{"formula": "RbAu3Se2", "sg": "No. 164", "xc": "r²SCAN", "modulus of rigidity (Hill average) [GPa]": 5.87, "Hill Young's modulus EH [GPa]": 15.54, "single-crystal elastic constant C11 [GPa]": 23.62, "single-crystal elastic constant C12 [GPa]": 12.98, "single-crystal elastic constant C13 [GPa]": 11.72, "single-crystal elastic constant C33 [GPa]": 15.87}
{"formula": "Sc2TeS", "sg": "No. 194", "case": "(11-20) face, 3.8 Å thick film", "xc": "r²SCAN", "work function φ [eV]": 3.77}
{"formula": "CdSnO3", "sg": "No. 161", "case": "(11-20) face, 8.3 Å thick film", "xc": "PBEsol", "E_surf [J/m^2]": 1.19}
{"formula": "YScInN3", "sg": "P4/nmm", "case": "(100) surface, 9.9 Å film", "xc": "LDA", "IP [eV]": 4.17}
{"formula": "Ta2W2S3Se5", "sg": "No. 156", "case": "neutral selenium vacancy (VSe) (site 1 of 5), supercell size: 48 atoms", "xc": "r2SCAN+rVV10", "average outward displacement of the defect's nearest neighbors [Å]": -0.054, "displacement d_max of the most displaced host atom [Å]": 0.061}
{"formula": "Ti2Pt2InBi", "sg": "No. 122", "case": "(110) face, 4.4 Å thick film", "xc": "HSE06", "computed Eg [eV]": 0.30}
{"formula": "InAl2As2Sb", "sg": "P3m1", "xc": "HSE06", "computed HOMO-LUMO gap [eV]": 0.100}
{"formula": "YZrCo2", "sg": "P4/mmm", "case": "(110) surface, 4.5 Å film", "xc": "PBEsol", "E_surf [J/m^2]": 1.39}
{"formula": "NaBeP", "sg": "No. 129", "case": "(100) face, 13.1 Å thick film", "xc": "HSE06", "CBM depth below vacuum [eV]": 2.04}
{"formula": "CuSnSbSe3", "sg": "No. 11", "case": "(110) face, 10.7 Å thick film", "xc": "HISS", "computed Eg [eV]": 1.48}
{"formula": "La2NiGa6", "sg": "No. 225", "xc": "PET-OMat-S (machine-learned potential)", "average volume per atom [Å³ per atom]": 20.0}
{"formula": "ZnTe", "sg": "F-43m", "case": "Hf substituting for Zn, 12.5% Hf", "xc": "DD-r2SCANH", "remark": "doubtful: the moment doesn't fit the electron count, so bands are partly filled on this k-mesh", "computed largest eigenvalue gap in the neighborhood of the Fermi level [eV]": 1.282, "computed HOMO-LUMO gap [eV]": 0.000, "cell spin magnetic moment [μB]": 1.5, "max. atomic spin moment ms [μB]": 0.858, "measured": "undoped ZnTe (F-43m): band gap = 2.26 eV (298 K)"}